Calculated properties

HSE06 ΔSCF on r2SCAN geometries predicts that an In atom (with a share of the trapped electrons; neighbours O at 2.09, 2.15 and 2.18 Å; nearest metal Zn at 2.79 Å; 1.62 Å from the defect) at an O vacancy (charge 0; the missing O was bonded to 1 In, 1 Ga and 1 Zn; nearest metals In at 1.6 Å, Ga at 1.7 Å, Zn at 1.8 Å, In at 3.7 Å and Zn at 4.0 Å) in low-density amorphous InGaZnO4 (4.75 g/cm³) (remark: not checked against measurements; a learned potential made the glass) has an In 3d core-level shift (CLS) from the mean In binding energy in the pristine film of 0.15 eV.